Computed values

* MgHf₂O₅ [Cmcm]: a search for surface states (r²SCAN) surface band gap (semilocal DFT) 4.95 eV
* Cu2ZnSnTe3Se [P1]: a search for surface states (r²SCAN) (remark: may differ on a face or cut of like energy; a narrow gap among heavy atoms, without spin-orbit coupling) surface band gap (semilocal DFT) 0.00 eV
* BaTe₂ [I4/mcm]: a search for surface states (r²SCAN+rVV10) (remark: may differ on a face or cut of like energy) surface band gap (semilocal DFT) 0.71 eV
* Zn₂InPN₄ [I4̄]: a search for surface states (r²SCAN) (remark: may differ on a face or cut of like energy) surface band gap (semilocal DFT) 0.84 eV
* Ag2AlBSe4 [I-4]: a search for surface states (r²SCAN+rVV10) surface band gap (semilocal DFT) 1.82 eV
* AgGa₂AsSe₂ [Cc]: a search for surface states (r²SCAN+rVV10) surface band gap (semilocal DFT) 0.59 eV
* Cd3BeS4 [I-42m]: a search for surface states (r²SCAN) (remark: may differ on a face or cut of like energy) surface band gap (semilocal DFT) 2.15 eV
* ZnGaAlO₄ [Imma]: a search for surface states (r²SCAN) (remark: may differ on a face or cut of like energy) surface band gap (semilocal DFT) 3.09 eV
* ReAlGe [I4mm]: a search for surface states (r²SCAN+rVV10) (remark: may differ on a face or cut of like energy) surface band gap (semilocal DFT) 0.00 eV
* Zn₂GeSiAs₄ [I4̄]: a search for surface states (r²SCAN) (remark: may differ on a face or cut of like energy) surface band gap (semilocal DFT) 0.56 eV
* HoOsGeH [P4/nmm]: a search for surface states (r²SCAN, from the crystal's gap and with no slab) (remark: with no slab calculated; 4f levels left out) surface band gap (semilocal DFT) 0.00 eV
* InGa₂N₃ [Cmc2₁]: a search for surface states (r²SCAN+rVV10) (remark: may differ on a face or cut of like energy) surface band gap (semilocal DFT) 1.16 eV
* SrMg₂Sb₂ [P3̄m1]: a search for surface states (r²SCAN) surface band gap (semilocal DFT) 1.35 eV
* PrZrO₂N [P2₁/c]: a search for surface states (r²SCAN) (remark: may differ on a face or cut of like energy; 4f levels left out) surface band gap (semilocal DFT) 2.28 eV
* LuScN₂ [R3̄m]: a search for surface states (r²SCAN) surface band gap (semilocal DFT) 0.14 eV
* Ag₂HgSiSe₄ [I4̄2m]: a search for surface states (r²SCAN) (remark: may differ on a face or cut of like energy; a narrow gap among heavy atoms, without spin-orbit coupling) surface band gap (semilocal DFT) 0.30 eV
* AgSbS [Pnma]: a search for surface states (r²SCAN+rVV10) (remark: may differ on a face or cut of like energy; a narrow gap among heavy atoms, without spin-orbit coupling) surface band gap (semilocal DFT) 0.26 eV
* ordered CdTe₀.₂₅Se₀.₇₅ [I4̄2m]: a search for surface states (r²SCAN+rVV10) (remark: may differ on a face or cut of like energy) surface band gap (semilocal DFT) 0.97 eV
* Cd₇P₁₀ [Fdd2]: a search for surface states (r²SCAN) surface band gap (semilocal DFT) 1.35 eV
* Ag2InTe3 [Cc]: a search for surface states (r²SCAN+rVV10, from the crystal's gap and with no slab) (remark: with no slab calculated) surface band gap (semilocal DFT) 0.00 eV
* sulvanite Cu₃NbSe₄ [P4̄3m]: a search for surface states (r²SCAN) surface band gap (semilocal DFT) 1.42 eV
* BeGeN₂ [Pna2₁]: a search for surface states (r²SCAN) (remark: may differ on a face or cut of like energy) surface band gap (semilocal DFT) 3.03 eV
* InV₃O₉ [P2₁/m]: a search for surface states (r²SCAN) (remark: the crystal distorts in a learned potential) surface band gap (semilocal DFT) 1.19 eV
* Tl2HgSiSe4 [I-42m]: a search for surface states (r²SCAN+rVV10) (remark: may differ on a face or cut of like energy) surface band gap (semilocal DFT) 1.11 eV
* Ag₂CuPS₄ [Pmn2₁]: a search for surface states (r²SCAN) (remark: may differ on a face or cut of like energy) surface band gap (semilocal DFT) 1.40 eV
* chalcopyrite CuAlS₂: a search for surface states (r²SCAN) (remark: may differ on a face or cut of like energy) surface band gap (semilocal DFT) 2.13 eV
* CaGa4O7 [C2/c]: a search for surface states (r²SCAN) (remark: may differ on a face or cut of like energy) surface band gap (semilocal DFT) 2.86 eV
* Ba₃AlO₅ [I4/mcm]: a search for surface states (r²SCAN, from the crystal's gap and with no slab) (remark: with no slab calculated) surface band gap (semilocal DFT) 0.00 eV
* HgInAsSe [R3m]: a search for surface states (r²SCAN+rVV10, from the crystal's gap and with no slab) (remark: with no slab calculated) surface band gap (semilocal DFT) 0.00 eV
* Ba₄Ga₆O₁₃ [Iba2]: a search for surface states (r²SCAN) (remark: the crystal distorts in a learned potential) surface band gap (semilocal DFT) 3.28 eV
* CuMgInTe₃ [C222₁]: a search for surface states (r²SCAN+rVV10) (remark: may differ on a face or cut of like energy) surface band gap (semilocal DFT) 0.89 eV
* Zn₂Sn₂AsP₃ [C2]: a search for surface states (r²SCAN) (remark: may differ on a face or cut of like energy) surface band gap (semilocal DFT) 0.71 eV